r2SCAN+rVV10 predicts that the etch step (*Si)3Si• + C2F6(g) → (*Si)3SiF + CF3(CF2)(g) (the dangling bond taking F from C2F6) on hydrogen-terminated silicon (111) with one Si-H bond per top-layer atom (1.15 nm² surface cell) has a length of the new Si-F bond in the product of 1.62 Å.
r2SCAN+rVV10 gives the etch step (*N)3SiF + HF(g) → (*N)2SiF2 + *NH (HF breaking the Si-N back bond, with a neighbouring group of the surface as the proton's relay) on β-Si3N4(10-10) surface with 4.5 NH2 groups and 4.5 NH groups per nm² (1.32 nm² surface cell) a length of the new Si-F bond in the product of 1.61 Å, a length of the new N-H bond in the product (shorter of two) of 1.02 Å and a length of the new N-H bond in the product (longer of two) of 1.02 Å.